First-principles data

formula	space group	theory	field gradient Vzz (Cs) [×10²¹ V/m²]	field gradient's asymmetry (Cs)	quadrupole coupling size (Cs) [MHz]	highest NQR line (Cs) [MHz]	field gradient Vzz (Sr) [×10²¹ V/m²]	field gradient's asymmetry (Sr)
ScSrCsBr6	P-31c	r²SCAN+rVV10	-2.11	0.00	0.175	0.038	2.18	0.00